DFT results

compound	symmetry	case	functional	remark	result
BaSrYSbO6	I-4	-	DD-PBE0	-	calculated bandgap energy 6.3 eV
ScBi3Se4Te2	Cm	-	r2SCAN+D3(BJ)	-	electron band mass 0.29 m₀
ZrPd8	I4/mmm	at 8 GPa	GGA-PBEsol	-	calculated bandgap energy 0.0 eV
Cs2PbTe2	Ibam	-2.4% biaxial strain in the (001) plane	GGA-PBEsol	-	V/N 48 Å³/atom
SnZnSe2	P3m1	-	rev-vdW-DF2	doubtful: the gap is so narrow that the bands may be inverted	hole effective mass (harmonic mean over directions) 0.131 m₀
Li2CdSiSe4	Pmn2_1	-	MACE-MPA-0+D3(BJ) (machine-learned potential)	-	modulus of rigidity (Hill average) 12.95 GPa; Hill Young's modulus E_H 34.95 GPa; ν_H 0.350; polycrystalline longitudinal sound velocity 3.656 km s⁻¹; isotropic aggregate V_S 1.757 km s⁻¹; elastic-constant Debye temperature T_D 206.0 K
CuAu-type NiPt	-	+2.4% biaxial strain in the (100) plane	GGA-PBEsol	-	c lattice constant 3.662 Å; density 15.93 g/cm³; ⟨d_NN⟩ 2.633 Å; min. Ni–1NN distance 2.633 Å; d_max from Ni to its first coordination shell 2.744 Å; ε_⊥ (normal to the (100) plane) -1.734 %
CsInMo2O8	P-3m1	-2.4% uniaxial strain along [11-20]	r²SCAN	doubtful	electron band mass 2.23 m₀